| Crystal | Case | Functional | Remark | Shortest Hf–O bond length [Å] | Hf-O bond length (max) [Å] | Interatomic distance of the Hf-F bond (substrate to adsorbate) [Å] |
|---|---|---|---|---|---|---|
| amorphous HfO2 with 6.7 OH per nm² | surface Hf atom (bonded to 7 O, and to F of the adsorbate; 4.4 Å below the adsorbate-free surface's top heavy atom; one of 2 alike) beside reacted ClF3 (split into ClF (with no bond to the surface) and 2 × F (on Hf)), coverage 0.84 per nm² | r2SCAN+rVV10 | one small patch, and a learned potential made the glass; other products may be lower | 2.00 | 2.30 | 2.25 |